Computed values

formula; space group; theory; offset of the lowest direct bandgap above the fundamental bandgap (HSE06 hybrid functional with spin–orbit interaction) [eV]; HSE06 band gap reduction due to spin-orbit coupling [eV]
WZ InP; -; HSE06 with spin-orbit coupling; 0.00; 0.03
LiCaSb; F-43m; HSE06 with spin-orbit coupling; 0.71; 0.22
Tl2PbHfSe4; C2/c; HSE06 with spin-orbit coupling; 1.06; 0.28